Calculated properties

Compound & Case & Functional & Remark & Result \\
\hline
wet-etch step in which H$_{3}$PO$_{4}$ in water breaks the Ga-P bond of the GaP cluster model Ga(OH)$_{2}$(H$_{2}$O)-PH$_{2}$ & 1 M etchant, 2 more waters treated explicitly, bond from the metal to the incoming group forms first & ωB97M-V/SMD//B3LYP-D4 & this method missed its lab check; the change with temperature is unreliable; the metal has fewer neighbors than in many solids, so may react far more easily than its film; the metal may hold too few waters; ωB97M-V's barriers on metals are below measured ones & Gibbs energy barrier at 80 °C (largest rise from the reactants or any minimum reached first) 67.2 kJ/mol; log10 of the Eyring rate per bond in s⁻¹ (80 °C, 1 mol/L of etchant) 2.9; Gibbs energy barrier at 160 °C (largest rise from the reactants or any minimum reached first) 67.9 kJ/mol; log10 of the Eyring rate per bond in s⁻¹ (160 °C, 1 mol/L of etchant) 4.8 \\
HF-promoted Si–N hydrolysis of the silicon nitride model cluster Si(NHSiH$_{3}$)$_{3}$-NH$_{2}$ in water & 3 additional explicit H₂O, etchant at 1 mol L⁻¹, associative reaction path & ωB97M-V/SMD//B3LYP-D4 & this method missed its lab check; the change with temperature is unreliable; another of the molecules may react from a side branch more easily; ωB97M-V's Si-N barriers are far below those from measured etch rates & Gibbs energy barrier at 80 °C (largest rise from the reactants or any minimum reached first) 50.5 kJ/mol; log10 of the Eyring rate per bond in s⁻¹ (80 °C, 1 mol/L of etchant) 5.4 \\
wet-etch step in which HF and H$_{3}$O⁺ in water jointly break the Ge-Si bond of the SiGe cluster model GeH(SiH$_{3}$)$_{2}$-SiH$_{3}$ & dissociative pathway, +3 explicit H2O, 1 M etchant preassociated & ωB97M-V/SMD//B3LYP-D4 & this method missed its lab check; the change with temperature is unreliable; ωB97M-V's barriers for Ge and SiGe are far above those from measured etch rates & Gibbs energy barrier at 80 °C (largest rise from the reactants or any minimum reached first) 197.4 kJ/mol; log10 of the Eyring rate per bond in s⁻¹ (80 °C, 1 mol/L of preassociated etchant) -16.3 \\
aqueous oxidation of the Si-H bond of SiH(NH2)2-H (a cluster model of hydrogen-rich nitride or polysilazane) by peracetic acid & 3 additional explicit water molecules, 1 M etchant, stepwise oxidation & ωB97M-V/SMD//B3LYP-D4 & this method missed its lab check; the change with temperature is unreliable; probably overstates the barrier, as another protonated group would leave first & Gibbs energy barrier at 80 °C (largest rise from the reactants or any minimum reached first) 59.9 kJ/mol; log10 of the Eyring rate per bond in s⁻¹ (80 °C, 1 mol/L of etchant) 4.0 \\
aqueous-phase reaction of Si(OH)F$_{2}$-OH with water that breaks the Si–O bond & extra explicit H2O: 3, medium: pure water, mechanism: associative & ωB97M-V/SMD//B3LYP-D4 & this method missed its lab check; the change with temperature is unreliable & Gibbs energy barrier at 80 °C (largest rise from the reactants or any minimum reached first) 39.4 kJ/mol; log10 of the Eyring rate per bond in s⁻¹ (80 °C, in pure water) 7.0; Gibbs energy barrier at 160 °C (largest rise from the reactants or any minimum reached first) 54.3 kJ/mol; log10 of the Eyring rate per bond in s⁻¹ (160 °C, in pure water) 6.4 \\
aqueous H$_{2}$O$_{2}$ with HF oxidizing the Ge-Ge bond of the germanium model cluster GeH$_{2}$(OH)-GeH$_{3}$ & stepwise oxidation mechanism, with 3 additional explicit waters, etchant as a preformed complex at 1 M & ωB97M-V/SMD//B3LYP-D4 & this method missed its lab check; the change with temperature is unreliable; probably too high, as this functional overestimates saddles with a long O-O bond; ωB97M-V's barriers for Ge and SiGe are far above those from measured etch rates & Gibbs energy barrier at 80 °C (largest rise from the reactants or any minimum reached first) 132.7 kJ/mol; log10 of the Eyring rate per bond in s⁻¹ (80 °C, 1 mol/L of preassociated etchant) -6.8 \\
breaking of the Sn-O bond in a cluster model of SnO$_{2}$, SnF$_{3}$-OSn(OH)$_{3}$, by aqueous H$_{2}$O$_{2}$ along a pathway that preserves the latter's O-O bond & 1 M etchant, 3 more waters treated explicitly, bond from the metal to the incoming group forms first & ωB97M-V/SMD//B3LYP-D4 & this method missed its lab check; the change with temperature is unreliable; the metal has fewer neighbors than in many solids, so may react far more easily than its film; the metal may hold too few waters; ωB97M-V's barriers on metals are below measured ones; forms with a further bridge, which can be much lower, were left out & Gibbs energy barrier at 80 °C (largest rise from the reactants or any minimum reached first, even off the path) 59.7 kJ/mol; log10 of the Eyring rate per bond in s⁻¹ (80 °C, 1 mol/L of etchant) 4.0 \\
the aqueous cleavage of the Si-N bond of Si(NH2)3-NH2 (a cluster model of silicon nitride) by HF with H3PO4 & 3 further explicit waters, etchant at 1 mol/L, its parts already together, associative path & ωB97M-V/SMD//B3LYP-D4 & this method missed its lab check; the change with temperature is unreliable; another of the molecules may react from a side branch more easily; ωB97M-V's Si-N barriers are far below those from measured etch rates & Gibbs energy barrier at 80 °C (largest rise from the reactants or any minimum reached first, even off the path) 40.3 kJ/mol; log10 of the Eyring rate per bond in s⁻¹ (80 °C, 1 mol/L of preassociated etchant) 6.9; Gibbs energy barrier at 160 °C (largest rise from the reactants or any minimum reached first, even off the path) 40.6 kJ/mol; log10 of the Eyring rate per bond in s⁻¹ (160 °C, 1 mol/L of preassociated etchant) 8.1 \\
wet-etch step in which HF in water breaks the Zr-O bond of the ZrO$_{2}$ cluster model Zr(OH)$_{3}$-OZr(OH)$_{3}$ & 1 M etchant, 6 more waters treated explicitly, bond from the metal to the incoming group forms first & ωB97M-V/SMD//B3LYP-D4 & this method missed its lab check; the change with temperature is unreliable; the vibrations don't confirm a saddle; the metal has fewer neighbors than in many solids, so may react far more easily than its film; the metal may hold too few waters; ωB97M-V's barriers on metals are below measured ones; forms with a further bridge, which can be much lower, were left out & Gibbs energy barrier at 80 °C (largest rise from the reactants or any minimum reached first) 47.5 kJ/mol; log10 of the Eyring rate per bond in s⁻¹ (80 °C, 1 mol/L of etchant) 5.8 \\
Si–Cl bond cleavage by F⁻ in Si(SiH$_{3}$)$_{3}$–Cl (a cluster model of halogen-etched silicon) in aqueous solution & 3 additional explicit H₂O, etchant at 1 mol L⁻¹, associative reaction path & ωB97M-V/SMD//B3LYP-D4 & this method missed its lab check; the change with temperature is unreliable; rough, as its top isn't a saddle & Gibbs energy barrier at 80 °C (largest rise from the reactants or any minimum reached first) 39.3 kJ/mol; log10 of the Eyring rate per bond in s⁻¹ (80 °C, 1 mol/L of etchant) 7.1 \\
rupture of the Si–Br bond of the post-halogen-etch silicon model cluster Si(SiH$_{3}$)$_{3}$–Br by HF(aq) & 4 additional explicit H₂O, etchant at 1 mol L⁻¹, associative reaction path & ωB97M-V/SMD//B3LYP-D4 & this method missed its lab check; the change with temperature is unreliable; rough, as its top isn't a saddle & Gibbs energy barrier at 80 °C (largest rise from the reactants or any minimum reached first) 39.5 kJ/mol; log10 of the Eyring rate per bond in s⁻¹ (80 °C, 1 mol/L of etchant) 7.0 \\
water-mediated, AcOH-assisted scission of the Si–N bond in Si(NHSiH$_{3}$)$_{2}$(OH)–NHSiH$_{3}$ (silicon nitride cluster model) in aqueous solution & 3 additional explicit H₂O, etchant at 1 mol L⁻¹, associative reaction path & ωB97M-V/SMD//B3LYP-D4 & this method missed its lab check; the change with temperature is unreliable; ωB97M-V's Si-N barriers are far below those from measured etch rates & Gibbs energy barrier at 80 °C (largest rise from the reactants or any minimum reached first) 71.8 kJ/mol; log10 of the Eyring rate per bond in s⁻¹ (80 °C, 1 mol/L of etchant) 2.2 \\
aqueous cleavage of the P-O bond of PO(OH)2-OPO(OH)2 (a cluster model of phosphosilicate glass) by F⁻ & 3 additional explicit H₂O, etchant at 1 mol L⁻¹, associative reaction path & ωB97M-V/SMD//B3LYP-D4 & this method missed its lab check; the change with temperature is unreliable & Gibbs energy barrier at 80 °C (largest rise from the reactants or any minimum reached first) 88.3 kJ/mol; log10 of the Eyring rate per bond in s⁻¹ (80 °C, 1 mol/L of etchant) -0.2 \\
the aqueous cleavage of the Si-Si bond of SiF3-SiH2PH2 (a cluster model of phosphorus-doped silicon) by HF2⁻ & 3 further explicit waters, etchant at 1 mol/L, associative path & ωB97M-V/SMD//B3LYP-D4 & this method missed its lab check; the change with temperature is unreliable & Gibbs energy barrier at 80 °C (largest rise from the reactants or any minimum reached first) 56.4 kJ/mol; log10 of the Eyring rate per bond in s⁻¹ (80 °C, 1 mol/L of etchant) 4.5 \\
breaking of the Y-O bond in a cluster model of Y$_{2}$O$_{3}$, Y(OH)F(H$_{2}$O)-OY(OH)$_{2}$(H$_{2}$O), on reaction with F⁻ in the aqueous phase & 1 M etchant, 3 more waters treated explicitly, bond from the metal to the incoming group forms first & ωB97M-V/SMD//B3LYP-D4 & this method missed its lab check; the change with temperature is unreliable; rough, as its top isn't a saddle; the metal has fewer neighbors than in many solids, so may react far more easily than its film; the metal may hold too few waters; ωB97M-V's barriers on metals are below measured ones; forms with a further bridge, which can be much lower, were left out & Gibbs energy barrier at 80 °C (largest rise from the reactants or any minimum reached first) 33.8 kJ/mol; log10 of the Eyring rate per bond in s⁻¹ (80 °C, 1 mol/L of etchant) 7.9 \\
the aqueous oxidation of the Si-Si bond of SiH3-SiH3 (a cluster model of silicon) by HO2⁻ & 6 further explicit waters, etchant at 1 mol/L, multistep oxidation & ωB97M-V/SMD//B3LYP-D4 & this method missed its lab check; the change with temperature is unreliable & Gibbs energy barrier at 80 °C (largest rise from the reactants or any minimum reached first) 72.1 kJ/mol; log10 of the Eyring rate per bond in s⁻¹ (80 °C, 1 mol/L of etchant) 2.2 \\
hydrolytic cleavage of the silicon–oxygen bond of the SiO$_{2}$ model compound Si(OH)F$_{2}$-OSiH$_{3}$ by H2O in an aqueous medium & 1 further explicit water, in pure water, associative path & ωB97M-V/SMD//B3LYP-D4 & this method missed its lab check; the change with temperature is unreliable & Gibbs energy barrier at 80 °C (largest rise from the reactants or any minimum reached first) 72.1 kJ/mol; log10 of the Eyring rate per bond in s⁻¹ (80 °C, in pure water) 2.2; Gibbs energy barrier at 160 °C (largest rise from the reactants or any minimum reached first) 84.6 kJ/mol; log10 of the Eyring rate per bond in s⁻¹ (160 °C, in pure water) 2.8 \\
cleavage of the Si–Ge bond by aqueous HF$_{2}$⁻ in the Si(OH)F$_{2}$-GeH$_{3}$ cluster model of SiGe & 3 additional explicit H₂O, etchant at 1 mol L⁻¹, associative reaction path & ωB97M-V/SMD//B3LYP-D4 & this method missed its lab check; the change with temperature is unreliable; ωB97M-V's barriers for Ge and SiGe are far above those from measured etch rates & Gibbs energy barrier at 80 °C (largest rise from the reactants or any minimum reached first) 44.2 kJ/mol; log10 of the Eyring rate per bond in s⁻¹ (80 °C, 1 mol/L of etchant) 6.3 \\
the aqueous oxidation of the Ge-Si bond of Ge(SiH3)2(OH)-SiH3 (a cluster model of SiGe) by H2O2 with NH3 & 3 further explicit waters, etchant at 1 mol/L, its parts already together, multistep oxidation & ωB97M-V/SMD//B3LYP-D4 & this method missed its lab check; the change with temperature is unreliable; ωB97M-V's barriers for Ge and SiGe are far above those from measured etch rates & Gibbs energy barrier at 80 °C (largest rise from the reactants or any minimum reached first) 67.2 kJ/mol; log10 of the Eyring rate per bond in s⁻¹ (80 °C, 1 mol/L of preassociated etchant) 2.9 \\
the aqueous cleavage of the Si-H bond of SiH(SiH3)F-H (a cluster model of silicon) by HF2⁻ & 3 further explicit waters, etchant at 1 mol/L, associative path & ωB97M-V/SMD//B3LYP-D4 & this method missed its lab check; the change with temperature is unreliable & Gibbs energy barrier at 80 °C (largest rise from the reactants or any minimum reached first) 60.6 kJ/mol; log10 of the Eyring rate per bond in s⁻¹ (80 °C, 1 mol/L of etchant) 3.9 \\
aqueous etch step in which H2O cleaves the Ge-Ge bond of Ge(GeH$_{3}$)$_{3}$-GeH$_{3}$ (cluster model of Ge) with assistance from H$_{3}$PO$_{4}$ & direct mechanism with no adduct intermediate, 3 additional explicit waters, etchant concentration 1 mol/L & ωB97M-V/SMD//B3LYP-D4 & this method missed its lab check; the change with temperature is unreliable; ωB97M-V's barriers for Ge and SiGe are far above those from measured etch rates & Gibbs energy barrier at 80 °C (largest rise from the reactants or any minimum reached first) 187.0 kJ/mol; log10 of the Eyring rate per bond in s⁻¹ (80 °C, 1 mol/L of etchant) -14.8; Gibbs energy barrier at 160 °C (largest rise from the reactants or any minimum reached first) 201.9 kJ/mol; log10 of the Eyring rate per bond in s⁻¹ (160 °C, 1 mol/L of etchant) -11.4 \\
wet-etch step in which H$_{3}$PO$_{4}$ in water breaks the Si-O bond of the SiO$_{2}$ cluster model Si(OSiH$_{3}$)(OH)$_{2}$-OSiH$_{3}$ & 2 additional explicit H₂O, etchant at 1 mol L⁻¹, associative reaction path & ωB97M-V/SMD//B3LYP-D4 & this method missed its lab check; the change with temperature is unreliable & Gibbs energy barrier at 80 °C (largest rise from the reactants or any minimum reached first) 79.3 kJ/mol; log10 of the Eyring rate per bond in s⁻¹ (80 °C, 1 mol/L of etchant) 1.1; Gibbs energy barrier at 160 °C (largest rise from the reactants or any minimum reached first) 96.5 kJ/mol; log10 of the Eyring rate per bond in s⁻¹ (160 °C, 1 mol/L of etchant) 1.3 \\
the aqueous cleavage of the Si-N bond of Si(NH2)3-NHSiH3 (a cluster model of silicon nitride) by HF with H3PO4 & 3 further explicit waters, etchant at 1 mol/L, its parts already together, associative path & ωB97M-V/SMD//B3LYP-D4 & this method missed its lab check; the change with temperature is unreliable; probably overstates the barrier, as another protonated group would leave first; a deeper minimum may come first, from which it would be higher; ωB97M-V's Si-N barriers are far below those from measured etch rates & Gibbs energy barrier at 80 °C (largest rise from the reactants or any minimum reached first) 51.0 kJ/mol; log10 of the Eyring rate per bond in s⁻¹ (80 °C, 1 mol/L of preassociated etchant) 5.3; Gibbs energy barrier at 160 °C (largest rise from the reactants or any minimum reached first) 51.7 kJ/mol; log10 of the Eyring rate per bond in s⁻¹ (160 °C, 1 mol/L of preassociated etchant) 6.7 \\
the aqueous oxidation of the Si-Ge bond of Si(OH)-Ge at a corner of a ten-atom cage cut from silicon and capped with H, as on a (111) face, with Si elsewhere (a cluster model of SiGe) by peracetic acid & 3 further explicit waters, etchant at 1 mol/L, multistep oxidation & ωB97M-V/SMD//B3LYP-D4 & this method missed its lab check; the change with temperature is unreliable; ωB97M-V's barriers for Ge and SiGe are far above those from measured etch rates & Gibbs energy barrier at 80 °C (largest rise from the reactants or any minimum reached first) 99.8 kJ/mol; log10 of the Eyring rate per bond in s⁻¹ (80 °C, 1 mol/L of etchant) -1.9 \\